optB88-vdW//r2SCAN+rVV10 gives the reaction MoO2Cl2 → MoO2Cl2* (between the inhibitors) at a full inhibitor layer of butylamine (bound by BuNH2 → C4H10N* + ½ H2; 5.9 per nm²), less one molecule per cell, on Mo (110), bare (1.54 nm² periodic slab model) (remark: not checked against measurements; the adsorbed precursor is ionized, so this holds only at about one per cell; the inhibitors move aside, over an unknown barrier; the top may be a constrained point on the way into the layer) a ΔE‡ (from the adsorbed state) of 1.33 eV.
optB88-vdW//r2SCAN+rVV10 predicts that the reaction O-H* + PH3 → O-PH2* + H2 on non-crystalline SiO2 with 4.1 surface OH groups per square nanometer (1.45 nm² periodic slab model) (remark: r2SCAN+rVV10 missed its lab check on barriers; one patch of a glass that a learned potential made; the slab has a lower form) has a ΔE‡ (from the adsorbed state) of 2.92 eV and a transition-state energy referenced to the reactants at infinite separation of 2.36 eV.
HSE06-D3(BJ)//r2SCAN+rVV10 gives the reaction N2H4 → NHNH2* + H* (dissociative adsorption) on bare Si(100), with buckled dimers (p(2×2)) (1.18 nm² cell) (remark: r2SCAN+rVV10 missed its lab check on barriers) a transition-state energy above the adsorbed reactants of 1.00 eV, an E(TS) − E(separated reactants) of -0.85 eV and an energy barrier in the reverse direction of 1.21 eV.
RPBE//r2SCAN+rVV10 predicts that the reaction Cl* + H* → HCl(g) (recombinative desorption) at two neighbouring atoms of a step's edge (Ge-Cl and Ge-H) on otherwise hydrogen-terminated Si(001) 2x1 surface with non-rebonded SB-type steps (4.73 nm² simulation cell) (remark: r2SCAN+rVV10 missed its lab check on barriers; a spin crossing wasn't calculated; a state with two lone dangling bonds may have a lower, spin-polarized form; the saddle may be that of another motion) has a reaction barrier of 1.96 eV and an Ea,rev (from adsorbed products) of 0.11 eV.
RPBE//r2SCAN+rVV10 gives the reaction N-H* + Ti(OiPr)4 → N-Ti(OiPr)3* + iPrOH (first ligand exchange) on β-Si3N4(0001) with 6.0 surface NH2 and 6.0 surface NH species per square nanometre (1.50 nm² simulation cell) (remark: r2SCAN+rVV10 missed its lab check on barriers) a transition-state energy relative to the adsorbed state of 1.10 eV, an apparent barrier referenced to separated reactants of 2.04 eV, an Ea,rev (from adsorbed products) of 0.39 eV and an overall reaction barrier, maximum energy rise from any state to a subsequent state, including product desorption of 2.04 eV.
RPBE//r2SCAN+rVV10 predicts that the etch step (*Ge)2(*GeH)GeH + HF(g) + H2O(g) → (*Ge)2GeHF + *GeH2 + H2O(g) (HF breaking the Ge-Ge dimer bond, with H2O as the proton's relay) on (2×1) Ge(100) with one hydrogen atom chemisorbed on each atom of the surface dimers (lateral cell size: 1.28 nm²) (remark: r2SCAN+rVV10 missed its lab check on barriers) has an intrinsic activation barrier (referenced to the adsorbed reactants) of 1.56 eV, a ΔE‡ measured from the separated reactants of 1.34 eV and an Ea,rev (from adsorbed products) of 1.33 eV.
HSE06-D3(BJ)//r2SCAN+rVV10 predicts that the etch step *AlF3 + HCl(g) → *AlF3-Cl + H (on 1 O) (HCl splitting its H-Cl bond) on fluorinated α-Al2O3(1-102), with 8.2 terminal F and 8.2 bridging F per nm² (lateral cell size: 1.22 nm²) (remark: not checked against measurements; a higher saddle may lie on the way; a lower path may exist; a surface atom is also pulled from its site; the saddle covers only a later part of the step; the surface is metastable, as it has a lower form) has an intrinsic activation barrier (referenced to the adsorbed reactants) of 2.17 eV, a ΔE‡ measured from the separated reactants of 1.97 eV and an overall reaction barrier, taken as the greatest climb from any state to one after it of 2.17 eV.
RPBE//r2SCAN+rVV10 gives the reaction Hacac → acac* + H* (by O-H scission; Hacac = acetylacetone (enol)) on Co (0001), bare (0.84 nm² periodic slab model) (remark: r2SCAN+rVV10 missed its lab check on barriers) a ΔE‡ (from the adsorbed state) of 0.76 eV and a transition-state energy referenced to the reactants at infinite separation of 1.58 eV.